| Formula | System | Theory | Remark | Result |
|---|---|---|---|---|
| freestanding Hf₀.₅Zr₀.₅O₂ membrane with (001) faces and 2 cation layers, derived from the tetragonal P42/nmc polymorph | alternating Hf/Zr planes, 2 F substituting for each of 2 O per 26 Å² per side, indexed to a 3.6 × 3.6 × 5.2 Å cell | HSE06 on r2SCAN+rVV10 geometries | not checked against measurements; the film left that phase as it relaxed, and what it became depends on the search; the k-mesh can miss a band edge | ionisation energy (mean of both faces) 8.90 eV; electron affinity (mean of both faces) 2.83 eV; computed band gap (counting any surface states) 6.1 eV |
| unsupported 6-cation-layer (001) slab cleaved from ferroelectric o-HfO₂ (Pca21) | polar axis along c, bare slab, optimized in-plane lattice constants, areas and face labels from the as-cut cell and its polarization | HSE06 on r2SCAN+rVV10 geometries | not checked against measurements; the film left that phase as it relaxed, and what it became depends on the search; the k-mesh can miss a band edge | ionisation energy (polarization's positive face) 8.65 eV; ionisation energy (polarization's negative face) 8.65 eV; electron affinity (polarization's positive face) 2.92 eV; electron affinity (polarization's negative face) 2.92 eV; computed band gap (counting any surface states) 5.7 eV |
| unsupported 4-cation-layer (110) slab cleaved from ferroelectric o-ZrO₂ (Pca21) | polar along c, both faces bare | r2SCAN+rVV10 | the same calculation in HSE06 missed its lab check; the k-mesh can miss a band edge | ionisation energy (from the bulk band edge, mean of both faces) 6.13 eV |